Compound  Space group  Functional  Remark  Formation energy [eV per atom]
Zn₆TiO₈  Fm-3m, no. 225  DFT-r2SCAN  -  -1.84
BaAl₂Po₄  I422, no. 97  r2SCAN+rVV10  -  -0.78
MnNiSe₂  P-4m2, no. 115  rVV10  -  -0.26
Sc₂ZrO  P6₃/mmc, no. 194  DFT-HSE06  -  -1.51
Nb₂Rh  I4/mcm, no. 140  AM05  doubtful: it includes the strain energy of another functional's geometry  -0.25
TlLiZn₃O₄  Cm, no. 8  DFT-PBEsol  -  -1.33
LaAuO₂  R-3m, no. 166  DFT (LDA)  -  -2.43
BaAg3Ga  I4mm  optB88-vdW  doubtful: it includes the strain energy of another functional's geometry  -0.30
WMoTiC3  P-6  DFT-HSE06  -  -0.10
Sc₂ZrN  Immm, no. 71  r2SCAN+SOC  -  -1.02
Cu2GeS2Se  Imm2  PET-MAD-S 1.6 (machine-learned potential)  -  -0.40
KVBr₆  C2/m, no. 12  N12  -  -0.84